Calculations on polar orthorhombic (Pca21) Hf0.5Zr0.5O2 with La on 6.25% of the cation sites, Ce on 3.12% of the cation sites and compensating vacancies on 1.56% of the O sites (stress-free, one quasi-random Zr15Hf14La2CeO63 cell) with r2SCAN+rVV10 yield a density (ρ) of 7.976 g/cm^3 and an effective polar vibrational mode frequency of 289 1/cm.
With ωB97X-D3(BJ), we obtain for gaseous InO(OH)⁺ (doublet, cation of: hydroxooxoindium) a q_Hirshfeld(In) of 1.21 e, a net Hirshfeld charge on the single-atom oxygen ligand of the central indium of -0.13 e, a sum of Hirshfeld atomic charges over the OH ligand of -0.09 e, a Hirshfeld ρs(In) of 0.03, a Hirshfeld spin population ρ_spin of the single-atom O substituent on the central In of 0.98 and an OH ligand Hirshfeld spin population of -0.01.
Calculations on an individual Rh atom on an uncovered MgO(100) substrate with transition-state theory on r2SCAN+rVV10 (remark: this method missed its lab check on barriers) yield a single-path hopping rate in the most favourable direction at 25 °C of 3.6e+09 s⁻¹, a single-path hopping rate in the most favourable direction at 100 °C of 1.1e+10 s⁻¹ and a single-path hopping rate in the most favourable direction at 250 °C of 3.7e+10 s⁻¹.
Calculations on gaseous Zn(NEt2)2⁺ (doublet, cation of: bis(diethylamido)zinc) with ωB97X-D3(BJ) yield a ZPVE of 7.557 eV.
Calculations on the NO adsorbate on Co(0001) with rev-vdW-DF2 yield a shortest N-Co distance (adsorbate N, surface Co) of 1.88 Å and an intra-adsorbate N–O bond length of 1.22 Å.
Calculations on Al/Rh-terminated RhAl(110) with adsorbed CH2NH2 with rev-vdW-DF2 (remark: this method missed its lab check) yield a formation energy w.r.t. CH4(g) + NH3(g) + H2(g) of 0.63 eV.
Calculations on a neutral Y atom interacting with a neutral Bi atom in vacuum (lowest-energy spin-unrestricted solution found) with scalar-relativistic r2SCAN yield a S² expectation value at an internuclear distance of 2.4 Å of 0.00 and a S² expectation value at an internuclear distance of 2.6 Å of 0.00.
Calculations on a Cl atom (bonded to Al and 2 Ru of the surface; one of 2 alike) of reacted WCl5 (split into Cl3W (on Al and Ru) and 2 × Cl (on Al and Ru)) on clean RuAl(110) (adsorption density 1.00 nm⁻²) with r2SCAN ΔSCF on r2SCAN+rVV10 geometries (remark: its lab check passed, but had no case like this; other products may be lower) yield a Cl 2p3/2 binding energy (referenced to the Fermi level, calibrated to one measured line) of 198.88 eV.